First-principles data

compound & symmetry & system & theory & remark & result \\
\hline
CuAu-ordered GaAlAs₂ & P-4m2, tetragonal & Y_{Al}, an ordered alloy & HSE06 & - & minimum Y–As interatomic distance in charge state 0 2.72 Å; off-centre displacement of the Y atom at charge 0 0.03 Å \\
cubic BAs & - & Y_{B} & r²SCAN & this charge state isn't settled & minimum Y–As interatomic distance in charge state +2 2.48 Å; off-centre displacement of the Y atom at charge +2 0.91 Å; minimum Y–As interatomic distance in charge state +1 2.50 Å; off-centre displacement of the Y atom at charge +1 0.88 Å; minimum Y–As interatomic distance in charge state 0 2.44 Å; off-centre displacement of the Y atom at charge 0 1.05 Å \\
In3AlAs4 & P-43m & Y on Al's site, an ordered alloy & DD-RSH-CAM & - & minimum Y–As interatomic distance in charge state 0 2.75 Å; off-centre displacement of the Y atom at charge 0 0.03 Å \\